Simulation summary

We ran LAK on r2SCAN geometries on a Ga atom (bonded to 5 O; 3.06 Å from the defect) at an O vacancy holding two H (charge 0; as two H on metals; the missing O was bonded to 2 In, 1 Ga and 1 Zn; nearest metals Ga at 1.8 Å, In at 2.2 Å, In at 2.3 Å, Zn at 2.3 Å and In at 3.6 Å) in amorphous InGaZnO4 cooled from the melt at 270 K/ps (remark: such values missed their lab check; a learned potential made the glass; the sign means little, as η is near 1) and found that its NQCC C_Q for Ga-71 is 11.5 MHz.